Calculated properties

| Crystal | Symmetry | Case | Theory | Result |
|---|---|---|---|---|
| Hg₃Ga₂Sn₆I₁₄Br₂Cl₈ (001) | #2 | - | HSE06, with the vacuum from r2SCAN+rVV10 | hybrid-functional (HSE06) electron affinity at the most stable facet 5.33 eV |
| Lu₁₂Zr₁₀GeSiO₄₂ | #8 | - | r²SCAN | ΔHf -3.6 eV atom⁻¹ |
| CuSb | P63/mmc | (11-21) surface | r²SCAN | surface energy 0.6 J/m^2 |
| B₄O₃N₂ | #157 | - | r²SCAN | crystallographic density Dx 2.20 g/cm^3; E_compound − E_competing phases 24 meV/atom; atomisation energy per atom 6.73 eV atom⁻¹ |
| Ca₄Lu₂O₇ | #2 | - | r²SCAN | volume per atom 14 Å³/atom |
| Ti₁₂Ta₈PdPt₂Au₉C₁₆ | #164 | - | r²SCAN | calculated energy gap 0.0 eV |
| CuMnS₂ | #8 | - | r²SCAN | G 34 GPa; elastic modulus (E) 89 GPa |
| Ti3V8CrB4C8 | Amm2 | - | r²SCAN | maximum local magnetic moment 1.53 μB; magnetization 0.00 T; magnitude of the spin polarisation P at the Fermi energy 0.00 %; energy of the lowest non-ferromagnetic order relative to the ferromagnetic state -30 meV per magnetic atom |
| DyRuSi₂ | #11 | - | r²SCAN | volume per atom 18 Å³/atom |
| HgMoO₄ | #15 | - | r2SCAN+U | G 34 GPa; elastic modulus (E) 89 GPa |
| LiCa₆LaTi₈O₂₄ | #6 | - | PBE0 | calculated fundamental gap including spin–orbit effects 4.74 eV; crystallographic density Dx 4.28 g/cm^3; E_compound − E_competing phases 12 meV/atom |
| Pb₂InTe₂Br | #11 | - | r2SCAN+rVV10 | ΔHf -0.5 eV atom⁻¹ |
| Ag₁₁V₁₂O₃₆ | #5 | - | r2SCAN+U | ΔHf -1.7 eV atom⁻¹ |
| PdRuSbTe₃ (110) | #29 | - | r2SCAN+rVV10 | electron work function 4.9 eV |
| Sc3RhS6 | Fdd2 | (100) surface, slab: large | the study of adsorption in HSE06+D4 (starting from r2SCAN+rVV10's structures) | hydrogen adsorption energy E_ads at the HSE06-D4 level -0.09 eV |
| CoIr | #166 | - | r²SCAN | maximum local magnetic moment 2.07 μB; magnetization 0.00 T; magnitude of the spin polarisation P at the Fermi energy 0.00 %; energy of the lowest non-ferromagnetic order relative to the ferromagnetic state -19.6 meV per magnetic atom |
| SbSe₂ | #12 | - | r2SCAN+rVV10 | crystallographic density Dx 5.27 g/cm^3; E_compound − E_competing phases 25 meV/atom; atomisation energy per atom 2.95 eV atom⁻¹ |
| TiTaMo | P3m1 | (11-20) surface | r²SCAN | surface energy 2.5 J/m^2 |
| Cu₂NiMn₃O₈ | #212 | - | r2SCAN+U | crystallographic density Dx 5.59 g/cm^3; E_compound − E_competing phases 2 meV/atom |
| chalcopyrite MgSnAs₂ (110) | #122 | - | RPBE | DFT-RPBE adsorption energy Ead of molecularly adsorbed CO₂ -0.14 eV |
| Rb₂Ir₃O₈ | #12 | - | r²SCAN | crystallographic density Dx 6.95 g/cm^3; E_compound − E_competing phases 5 meV/atom; atomisation energy per atom 4.62 eV atom⁻¹ |
| KTaSe₂ | #194 | - | r²SCAN | electronic part of the relative permittivity at the r²SCAN level 11.02 |
| CuAlP₂Se₆ | #146 | - | r²SCAN | ΔHf -0.4 eV atom⁻¹ |
| GaCrO₃ | #15 | - | r2SCAN+U | volume per atom 11 Å³/atom |